Simulation summary

With r²SCAN, we obtain for the cubic PbF₃ (001) surface (Fm3̄m) (4.5 Å film) a surface formation energy of 0.3 J/m^2.